crystal	space group	functional	result
C6H6N2O	P21/c, no. 14	r2SCAN+rVV10	mean Bader charge on carbon atoms 0.43 e; mean Bader charge on hydrogen atoms 0.23 e; mean Bader charge on oxygen atoms -1.26 e; mean Bader charge on nitrogen atoms -1.32 e
Co3Ni4Pt4	Immm	DFT (r2SCAN)	mean Bader charge on cobalt atoms 0.51 e; mean Bader charge on nickel atoms 0.22 e; mean Bader charge on platinum atoms -0.60 e